Calculated properties

Compound, Symmetry, System, Method, "Change in the relaxed work of separation per H atom (its segregation energy from the crystal to the new surface, negative if it embrittles) [eV]", Relative change in the relaxed work of separation (from the pure crystal's) [%]
Cu, Fm-3m, "cleavage through a sheet of interstitial H in the (100) plane, 3.92 H per nm² or 1 per 4 primitive cells of the plane, neutral cell, cut between atomic planes 1.79 Å apart", r2SCAN+rVV10 on r2SCAN geometries, -0.70, -10.7